formula & symmetry & case & functional & remark & result \\
\hline
LiLuPdSn & F-43m, #216 & constrained to the LiLuNiSn lattice & HISS+SOC & - & theoretical smallest direct gap 1.226 eV \\
CdPb3S3Se & R3m & - & HSE06 & without LO-TO splitting & top zone-centre optical mode 242 cm^-1 \\
Pb2SnMgSe4 & Pm & - & PBE0 & - & theoretical smallest direct gap 2.559 eV \\
magnesium boron nitride (Mg$_{3}$BN$_{3}$) & P6$_{3}$/m, #176 & - & MACE-MPA-0 (machine-learned potential) & - & E$_{f}$ -0.90 eV per atom \\
BaNiCu & P-6m2, #187 & - & r²SCAN+rVV10 & - & volume per atom 22.6 Å3/atom \\
Mo4Al3Pt & Fmm2 & - & LAK & doubtful: it includes the strain energy of another functional's geometry & E$_{f}$ -0.26 eV per atom \\
lithium fluoride (LiF) & - & (110) biaxial strain, ε$_{∥}$ = +1.6%, ε$_{⊥}$ = 0 & PBEsol & - & mean nearest-neighbor separation 2.018 Å; distance from lithium to the closest atom in its first coordination shell 2.018 Å; longest Li–neighbour distance in the first coordination sphere 2.034 Å \\
BeMg3Te4 & Cm & -1% uniaxial strain along [010] & SCAN+rVV10 & - & E(ε) − E(0) 0.463 meV/atom; uniaxial stress (+ tensile, − compressive) -0.483 GPa \\